[PET-OMAD-S (machine-learned potential)] monoclinic ordered In0.25Ga0.75N (#6), uniaxial [010] strain of -2%: mean atomic volume = 12.2 Å³/atom
[r²SCAN] rhombohedral indium gallium aluminum oxide InGa2AlO6 (#146): mean atomic volume = 10.1 Å³/atom
[GGA-PBEsol] monoclinic AlBP2 (#8): mean atomic volume = 17.2 Å³/atom
[GGA-PBE] rhombohedral gallium aluminum indium antimonide Ga4AlIn3Sb8 (#160): mean atomic volume = 32.3 Å³/atom